Calculated properties

The (20-1) surface of PtGa3(NO2)4(NO3)16 in C2 was studied in r2SCAN+rVV10 (remark: perhaps lowered by a distortion), where its surface formation energy equals 0.27 J/m^2.

rhombohedral Hf$_3$MnFe$_8$(0001) in R3m, rhombohedral was studied in r2SCAN meta-GGA, where its surface formation energy equals 2.38 J/m^2.

tetragonal Cu$_2$MgSnSe$_4$(112) in I$\bar{4}$, tetragonal was studied in r2SCAN+rVV10 (remark: may be polar), where its surface formation energy equals 0.60 J/m^2.

Within r2SCAN meta-GGA, cubic La$_3$Ni$_6$Al$_2$(211) in Im$\bar{3}$m, cubic is found to have a surface formation energy of 1.13 J/m^2.

Within r2SCAN+rVV10, tetragonal ordered Mg$_{0.8}$Cd$_{0.2}$Te(120) in I$\bar{4}$, tetragonal is found to have a surface formation energy of 0.45 J/m^2.

Within r2SCAN meta-GGA, tetragonal Ba$_2$Ti$_2$O$_5$(211) in P4/mmm, tetragonal is found to have a surface formation energy of 0.95 J/m^2.

tetragonal ZnZrN$_2$(100) in I4$_1$/amd, tetragonal was studied in r2SCAN meta-GGA, where its surface formation energy equals 1.22 J/m^2.

Within r2SCAN+rVV10, the (311) surface of C15 ScAl2 in Fd-3m is found to have a surface formation energy of 1.64 J/m^2.

Within r2SCAN+D4, triclinic Ag$_3$CuTa$_8$F$_{48}$(010) in P$\bar{1}$, triclinic is found to have a surface formation energy of 0.16 J/m^2.

Within r2SCAN meta-GGA, the (132) surface of LiAl7Ti8N16 in P-1 is found to have a surface formation energy of 1.46 J/m^2.

Within r2SCAN+rVV10, the (10-10) surface of CaZn4Te5 in P3m1 is found to have a surface formation energy of 0.35 J/m^2.

Within r2SCAN meta-GGA, cubic Li$_2$Pt$_3$B(211) in P4$_3$32, cubic is found to have a surface formation energy of 1.46 J/m^2.

orthorhombic Sc$_2$Au(112) in Pnma, orthorhombic was studied in r2SCAN meta-GGA, where its surface formation energy equals 1.49 J/m^2.

orthorhombic Bi$_{16}$Mg$_7$InO$_{48}$(010) in Fmmm, orthorhombic was studied in r2SCAN meta-GGA, where its surface formation energy equals 1.01 J/m^2.

Within r2SCAN meta-GGA, trigonal CaIr$_2$O$_6$(0001) in P$\bar{3}$1m, trigonal (remark: may be polar) is found to have a surface formation energy of 0.93 J/m^2.

Within r2SCAN meta-GGA, tetragonal Hf$_5$N$_4$(130) in I4/m, tetragonal is found to have a surface formation energy of 1.76 J/m^2.

orthorhombic BaCaTi$_2$O$_6$(120) in Amm2, orthorhombic was studied in r2SCAN meta-GGA, where its surface formation energy equals 1.21 J/m^2.

monoclinic Ca$_2$CdAs$_2$(010) in Cm, monoclinic was studied in r2SCAN meta-GGA, where its surface formation energy equals 0.99 J/m^2.

monoclinic MoO$_2$(010) was studied in r2SCAN meta-GGA, where its surface formation energy equals 1.68 J/m^2.

The (10-1) surface of Ca2Fe7O11 in C2/m was studied in r2SCAN+rVV10, where its surface formation energy equals 1.75 J/m^2.

Within r2SCAN meta-GGA, the (10-11) surface of V5Si3N in P63/mcm is found to have a surface formation energy of 2.39 J/m^2.

Within r2SCAN meta-GGA, the (111) surface of CaYPt4Si4 in P4mm is found to have a surface formation energy of 1.34 J/m^2.

Within r2SCAN meta-GGA, tetragonal Fe$_4$Ga(100) in I4/m, tetragonal is found to have a surface formation energy of 1.99 J/m^2.

The (11-1) surface of Cu2In2SeS3 in C2 was studied in r2SCAN+rVV10, where its surface formation energy equals 0.63 J/m^2.